yttrium manganese gallium carbide (YMn2Ga2C) (P4/mmm) by WC → magnetic moment 0.3 μB per atom